PBEsol run on blue gold (AuIn2), +1% biaxial strain in the (111) plane finished: electron-phonon resistivity at 300 K = 8 μΩ·cm; vs measured: unstrained AuIn2 (Fm-3m): resistivity = 6.3 μΩ cm (273 K)